* Rh$_2$PdSi$_2$ (P4/mbm, no. 127): PBEsol c$_{33}$ 414.0 GPa, c$_{44}$ 72.80 GPa, ν (Hill average) 0.349, v$_L$ (polycrystal) 6.066 km/s, polycrystalline transverse sound velocity 2.920 km/s, Θ$_D$ (elastic) 413.4 K
* Ag$_3$GaBi$_3$S$_8$ (R$\bar{3}$m, no. 166), neutral gallium-on-silver antisite (GaAg), pure-element reservoirs, 30-atom supercell: MACE-MPA-0 (machine-learned potential) formation enthalpy -1.28 eV
* Hf$_3$TaSb$_4$ (R3, no. 146): PBEsol atomic volume 20.9 Å³/atom
* (010)-oriented MoAs$_2$ surface (C2/m, no. 12), 8.2 Å thick film: r²SCAN work function 4.68 eV
* Sr$_2$MgIr$_3$Sb$_4$ (P$\bar{4}$m2, no. 115), neutral missing strontium atom (VSr), pure-element reservoirs, 30-atom supercell: r2SCAN+SOC (remark: doubtful: it includes the strain energy of another functional's geometry) formation enthalpy 3.74 eV
* CsRbAs$_3$ (Fmmm, no. 69): HSE06 unit cell dimension a 9.277 Å, b 10.35 Å, c-axis lattice parameter 16.23 Å, density ρ 3.780 g cm⁻³, average nearest-neighbour interatomic distance 2.920 Å, mean interatomic distance between rubidium and its 10 nearest neighbouring atoms 3.666 Å
* RbTlS (C2/m), (110) surface, 16.8 Å film: HISS calculated direct band gap 2.091 eV
* ordered Hf$_{0.75}$Ti$_{0.25}$Al$_2$ (R3m, no. 160): optB88-vdW DOS near E$_F$ (about ±0.4 eV) 0.410 states/eV per atom
* (110)-oriented Fr$_2$TlAlF$_6$ surface (Fm$\bar{3}$m, no. 225), 9.6 Å thick film: HISS calculated direct band gap 5.809 eV
* ZrPtSe$_2$Te$_2$ (P$\bar{3}$m1, no. 164), neutral missing platinum atom (VPt), pure-element reservoirs, 24-atom supercell: r2SCAN+rVV10 formation enthalpy 2.78 eV
* WSSe (Pnnm, no. 58): mTASK harmonic mean of the directional hole effective masses 0.722 m_e
* Pd$_2$Au$_5$Zn (Pbam, no. 55), neutral gold-on-palladium antisite (AuPd), pure-element reservoirs, 32-atom supercell: r²SCAN formation enthalpy 0.49 eV
* (110)-oriented chalcopyrite-ordered In$_{0.5}$Ga$_{0.5}$As surface, 10.4 Å thick film: PET-OMAD-S (machine-learned potential) surface energy per unit area 0.57 J/m2
* (001)-oriented Ni$_2$B surface (Pnma, no. 62), 9.3 Å thick film: PET-OMat-S (machine-learned potential) surface energy per unit area 2.23 J/m2
* Ba$_2$SrB$_2$O$_6$ (C2/m, no. 12), neutral barium self-interstitial (Ba$_{i}$), cell size N$_{atoms}$ = 33: r²SCAN calculated largest energy gap near the Fermi level 2.272 eV, calculated ε(lowest unoccupied) − ε(highest occupied) 2.272 eV
* CaBiS$_2$Br (C2/m, no. 12): PBEsol formation enthalpy -1.30 eV per atom